First-principles data

We ran r2SCAN-D4/SMD//B3LYP-D4 on aqueous Si-N scission with OH⁻ as the etching species (SiF3-NHSi(CH3)3 cluster for SiCN) (3 further explicit waters, etchant at 1 mol/L, associative path) (remark: this method missed its lab check; in ωB97M-V/SMD it lies below a neighboring minimum, so is no barrier from that side) and found that its Gibbs energy of the third transition state relative to the separated reactants (H transfer, 25 °C) is -30.4 kJ/mol.
We ran ωB97M-V//r2SCAN+rVV10 on the reaction In(CH3)3(g) + NH2* → NH(In(CH3)2)* + CH4(g) (exchange with a surface group; the two bonds swap partners) at a surface Al atom on H-terminated AlN(0001) apart from the reaction site (H on three top atoms in four, a neighbouring Al bears H, 1.00 nm² cell) (remark: not checked against measurements; other bonds change too; the surface rearranged as it relaxed) and found that its reaction energy (from the separated reactants to the separated products) is -2.14 eV, its reaction energy (from the separated reactants to the adsorbed products, before desorption) is -2.34 eV and its desorption energy of the gaseous product is 0.20 eV.
When fluorine replacing selenium in antimonselite (diantimony triselenide) (on the 4c site with 3 Sb neighbours at a mean 2.87 Å) is calculated with r2SCAN+rVV10, the distance from the F atom to its nearest neighbour, Sb (charge +1) is 2.02 Å, the displacement of the F atom from the lattice site (charge +1) is 0.69 Å, the distance from the F atom to its nearest neighbour, Sb (charge -1) is 2.00 Å and the displacement of the F atom from the lattice site (charge -1) is 1.16 Å.
We ran DD-r2SCAN on S on O's site next to a vacancy of O in monoclinic HfO2 (P21/c) (in its lowest form at each charge) (remark: not checked against measurements) and found that its lowest principal value of the elastic dipole (positive if it expands the crystal) (charge 0) is -5.1 eV, its middle principal value of the elastic dipole (positive if it expands the crystal) (charge 0) is 4.2 eV and its highest principal value of the elastic dipole (positive if it expands the crystal) (charge 0) is 21.3 eV.
When fluorine replacing oxygen neighboring carbon replacing oxygen in low quartz (silicon(IV) oxide) (net spin 1 μB at charge +2 and 0 μB at charge +1, in a metastable form at charge +1) is calculated with DFT-HSE06 (remark: one charge is never the lowest (negative U); the pair isn't bound at some charges), the transition level above valence band (+2/+1) is 2.76 eV and the transition level below conduction band (+2/+1) is 5.06 eV.
We ran DD-r2SCAN on a substitutional sulfur impurity neighboring a substitutional gold impurity in elemental silicon-I (in its lowest form at each charge) and found that its relaxation volume (charge 0) is 2.7 Å³, its slope of the formation energy with tensile biaxial strain in the (001) plane (charge 0, minimum over orientations) is -68 meV/%, its slope of the formation energy with tensile biaxial strain in the (001) plane (charge 0, maximum over orientations) is 2 meV/%, its slope of the formation energy with tensile strain under uniaxial stress along [110] (charge 0, minimum over orientations) is -51 meV/% and its slope of the formation energy with tensile strain under uniaxial stress along [110] (charge 0, maximum over orientations) is 30 meV/%.
When the gas-phase ligand exchange MoO2Cl2 + BBr3 → MoO2BrCl + BBr2Cl is calculated with ωB97X-D3(BJ), the Mo-Br distance (new bond in the first product) is 2.39 Å, the Mo-Br Mayer bond order (new bond in the first product) is 1.02, the Hirshfeld charge on the Mo in the first product is 0.86 e, the B-Cl distance (new bond in the second product) is 1.73 Å, the B-Cl Mayer bond order (new bond in the second product) is 1.36 and the Hirshfeld charge on the B in the second product is 0.11 e.
We ran r2SCAN molecular dynamics on a recoiling O atom in InGaZnO4 (layered, Ga/Zn-ordered structure, axes b < a < c, bonded to 2 Ga and 2 Zn, 182-atom cell at 0 K, kicked about 3° off the line of one of its bonds, away from that neighbour, 62° from pointing at a bonded neighbour, 102° from the c axis, on a line that passes 1.0 Å from the O atom 4.2 Å ahead) (remark: may be off, as a trajectory didn't conserve energy well) and found that its greatest kinetic energy of any other atom (after a recoil of 15.7 eV) is 1.9 eV.